Formula; Space group; Case; Method; Remark; Result
RhAs₂; P2₁/c; -; ensemble Monte Carlo (on r²SCAN's valleys corrected by HSE06); -; "Monte Carlo electron mobility along the field 26 cm²/(V s); average electron energy at 100 kV/cm 0.053 eV; average electron transit velocity for the first 50 nm traveled in a 100 kV/cm field 0.15 10⁷ cm/s; electron drift velocity at 100 kV/cm 0.16 10⁷ cm/s"
LaAgZnAs2; P3m1; bands: hse06, direction: fastest, kelvin: 300, field: 100, length: 50, mass: 0.4; ensemble Monte Carlo (on r²SCAN's valleys corrected by HSE06, with an input set by hand); with an input chosen by hand, with imaginary phonons left out, with the atoms held under strain; Monte Carlo electron mobility along the field 180 cm²/(V s)
Ga₂TeSe₂; I4₁md; bands: hse06, direction: fastest, kelvin: 300, field: 100, length: 50, mass: 0.25; ensemble Monte Carlo (on r²SCAN's valleys corrected by HSE06, with an input set by hand); with an input chosen by hand; Monte Carlo electron mobility along the field 200 cm²/(V s)
BeCu₂GeSe₄; I-4; bands: hse06, direction: fastest, kelvin: 300, field: 100, length: 50; ensemble Monte Carlo (on r²SCAN's valleys corrected by HSE06); -; Monte Carlo electron mobility along the field 460 cm²/(V s)